Computed values

HSE06 predicts that a complex of hydrogen with silicon-site platinum close to where Si$_{3}$N$_{4}$ meets (001)-oriented Si (3.9 Å on the silicon side of interface no. 1) (remark: one site in one model; this method missed its lab check) has an isotropic Pt-195 hyperfine coupling constant of the atom with the largest spin density, charge state 0 of -133.1 MHz.